At the r²SCAN ΔSCF on r²SCAN+rVV10 geometries level, a Si atom (in a molecule with no bond to the surface; bonded to O and 3 C) of intact adsorbed SiMe3(OMe) on Ru(0001) with a quarter monolayer of atomic oxygen adsorbed at hcp hollows in a (2×2) arrangement (coverage 0.99 per nm²) (remark: not checked against measurements) shows an initial-state part of the Si 2p3/2 shift (relative to Si bonded to O and 3 C in gaseous SiMe3(OMe), after adding the adsorbate-free surface's work function) of 1.55 eV.